4H-SiC [P63mc], Os on Si's site, 4H polytype, charge -1, spin 1/2, on the hexagonal site of Si, about Cs symmetry, nucleus: Si with 4 C at 1.87 to 1.90 Å, 3.09 Å from the atom with the most spin; DD-PBE0 on HSE06 geometries; Voronoi atomic spin population ρ 0.035 electrons